Computed values

PBEsol predicts that tetragonal Al5MoWTi [P4/mmm] has a C33 of 208.7 GPa, a C44 of 91.98 GPa and a νH of 0.326.
r²SCAN predicts that tetragonal Nb2Si2C3 [I4/mmm] has a C33 of 411.7 GPa, a C44 of 70.66 GPa, a νH of 0.299, a polycrystalline longitudinal elastic wave velocity vl of 7.616 km/s, a transverse acoustic velocity vT in polycrystalline form of 4.079 km/s and a Debye temperature derived from elastic moduli of 603.4 K.
LDA predicts that zircon-type ZrSiO4 has a C33 of 491.8 GPa, a C44 of 108.5 GPa, a νH of 0.304, a polycrystalline longitudinal elastic wave velocity vl of 8.918 km/s, a transverse acoustic velocity vT in polycrystalline form of 4.736 km/s and a Debye temperature derived from elastic moduli of 715.8 K. In experiments on ZrSiO4 (I41/amd), the C33 is 490 GPa (zircon, single crystal, set iii of three), the C44 is 113.3 GPa (zircon), the Poisson's ratio is 0.25 (zircon, 298 K), the longitudinal speed of sound is 8.935 km/s (zircon, single crystal, 298 K, Hill average from single-crystal elastic constants, ultrasonic pulse), the transverse speed of sound is 4.828 km/s (zircon, single crystal, 298 K, Hill average from single-crystal elastic constants, ultrasonic pulse) and the Debye temperature is 725 K (zircon, from elastic constants).
PBEsol predicts that tetragonal Al2MgGeN4 [I-4] has a C33 of 260.4 GPa, a C44 of 150.6 GPa, a νH of 0.266, a polycrystalline longitudinal elastic wave velocity vl of 9.051 km/s, a transverse acoustic velocity vT in polycrystalline form of 5.112 km/s and a Debye temperature derived from elastic moduli of 759.8 K.
PBEsol predicts that tetragonal VZr2CN2 [I4mm] (remark: doubtful) has a C33 of 554.3 GPa, a C44 of 124.7 GPa, an isotropically averaged Drude plasma energy of 4.904 eV, an ωp (basal plane) of 5.569 eV, an intraband plasma energy for polarisation parallel to the c axis of 3.182 eV and a ρ0λ averaged over transport directions of 9.210 10⁻¹⁶ Ω m².
PBEsol gives tetragonal WTiC [I-4m2] a C33 of 307.1 GPa, a C44 of 99.95 GPa, an isotropically averaged Drude plasma energy of 3.190 eV, an ωp (basal plane) of 3.325 eV, an intraband plasma energy for polarisation parallel to the c axis of 2.900 eV and a ρ0λ averaged over transport directions of 15.12 10⁻¹⁶ Ω m².
PBEsol predicts that rhombohedral MgGeN2 [R-3m] (under uniaxial strain of -0.8% in the [0001] direction) has a C33 of 440.3 GPa, a C44 of 137.9 GPa, an elastic strain energy of 0.874 meV atom⁻¹, a stress along the uniaxial loading direction (positive for tension) of -3.410 GPa, a νH of 0.195 and a polycrystalline longitudinal elastic wave velocity vl of 8.632 km/s.
PBEsol predicts that tetragonal VTi2CN2 [I4/mmm] has a C33 of 580.0 GPa, a C44 of 171.9 GPa, an isotropically averaged Drude plasma energy of 5.755 eV, an ωp (basal plane) of 6.751 eV, an intraband plasma energy for polarisation parallel to the c axis of 2.864 eV and a ρ0λ averaged over transport directions of 8.389 10⁻¹⁶ Ω m².
PBEsol gives Ti2CuGa [P4/mmm] a C33 of 188.5 GPa, a C44 of 106.3 GPa, an isotropically averaged Drude plasma energy of 4.142 eV, an ωp (basal plane) of 4.478 eV, an intraband plasma energy for polarisation parallel to the c axis of 3.373 eV and a ρ0λ averaged over transport directions of 10.59 10⁻¹⁶ Ω m².
PBEsol gives tetragonal Al2CaS4 [I-4] a C33 of 29.66 GPa, a C44 of 19.78 GPa, a νH of 0.260, a polycrystalline longitudinal elastic wave velocity vl of 4.904 km/s, a transverse acoustic velocity vT in polycrystalline form of 2.792 km/s and a Debye temperature derived from elastic moduli of 329.7 K.
r²SCAN gives hcp Mg a C33 of 76.44 GPa, a C44 of 21.99 GPa, an isotropically averaged Drude plasma energy of 7.357 eV, an ωp (basal plane) of 7.136 eV, an intraband plasma energy for polarisation parallel to the c axis of 7.781 eV and a ρ0λ averaged over transport directions of 10.51 10⁻¹⁶ Ω m². In experiments on Mg (P63/mmc), the C33 is 61.7 GPa (single crystal, 298 K, adiabatic, ultrasonic pulse) and the C44 is 16.4 GPa (single crystal, 298 K).
PBEsol predicts that tetragonal B3N2As [I-4m2] has a C33 of 520.3 GPa, a C44 of 252.2 GPa, a νH of 0.161, a HV (empirical estimate) of 33.71 GPa, a polycrystalline longitudinal elastic wave velocity vl of 10.93 km/s and a transverse acoustic velocity vT in polycrystalline form of 6.946 km/s.